Calculated properties

compound & case & method & remark & result \\
\hline
InP & $\mathrm{V_{In}}$–$\mathrm{H_{i}}$, charge -1, spin 1/2, about Cs symmetry, nucleus: P with 3 In at 2.56 Å, with the most spin & HSE06 & the isotropic part lacks core polarization & ³¹P HFC A$_{xx}$ (principal value of smallest magnitude) 22.4 MHz; intermediate-magnitude principal value of the ³¹P hyperfine tensor 23.1 MHz; largest-magnitude principal value of the ³¹P hyperfine tensor 738 MHz \\
the gas-phase ion-pair formation e⁻ + S(NHMe)(NEtMe) → S(NHMe)⁻ + NEtMe⁺ (rearranged) + e⁻ & - & CCSD(T)//ωB97X-D3(BJ) & not checked against measurements & thermochemical reaction threshold ΔE(0 K) 6.23 eV \\